HSE06 on r2SCAN geometries run on glassy InGaZnO4, In atom (neighbours O at 2.16, 2.18, 2.18, 2.24, 2.24 and 2.26 Å; nearest metal Ga at 2.97 Å; 2.87 Å from the defect) at interstitial H (charge 0; as H on metal; nearest metals Zn at 1.8 Å, Zn at 2.4 Å, Ga at 2.4 Å, In at 2.5 Å and In at 2.9 Å) (remark: a learned potential made the glass; this method's Ga and In couplings were 30 to 70% too small in two measured radicals; the isotropic part lacks core polarization; this form is never the stable one in HSE06) finished: A_iso(¹¹⁵In) = -37.1 MHz, ¹¹⁵In hyperfine coupling tensor principal component (smallest in magnitude) = -36.7 MHz, ¹¹⁵In hyperfine coupling tensor principal component (intermediate in magnitude) = -36.9 MHz, ¹¹⁵In hyperfine coupling tensor principal component (largest in magnitude) = -37.7 MHz